## nitrided SiO2 on Si(001), Si atom (bonded to 4 O at 1.60 to 1.63 Å; bonded to the added O; 2.2 Å into the amorphous SiO2 from the interface) at an N dangling bond (backed by two Si) with O in place of the N (charge 0; 1.9 Å into the amorphous SiO2 from the interface) in a stack
DFT-HSE06 results
remark: one small model of the interface
q_IAO(Si) in the ground state: 1.83 e